First-principles data

| crystal | symmetry | theory | average vacancy-set energy [eV] |
|---|---|---|---|
| Ba5In4Bi5 | P4nc | r2SCAN+rVV10 | 0.48 |
| CaNi6Zn6 | Immm | r2SCAN | 1.10 |
| V2Mn3Al | Cmmm | r2SCAN | 2.12 |
| Zr3PbO | Cmcm | r2SCAN | 0.49 |
| Sc3Ga | P63/mmc | r2SCAN | 1.39 |
| cubic Laves phase ZrCo2 | - | r2SCAN | 1.84 |
| Zr2Ge | I4/mcm | r2SCAN | 3.17 |
| Mn5Co6Ga | Cmmm | r2SCAN | 1.58 |
| MnNi5 | Cmmm | r2SCAN | 1.80 |
| Zr2CuAl5 | I4/mmm | r2SCAN | 1.63 |
| GdMnAl4 | Pmma | r2SCAN | 0.98 |
| Pd2AgBi | Pmma | r2SCAN+rVV10 | 0.42 |